First-principles data

## V atom occupying an Ni site in amorphous Ni<sub>50</sub>Ta<sub>50</sub>, mean of the per-site values
r2SCAN results
remark: not checked against measurements; a learned potential made the glass; only 2 sites gave a value; sites were chosen for an easy hop of the host's atom
binding energy to a neighbouring Ni vacancy (positive if they attract): 0.02 eV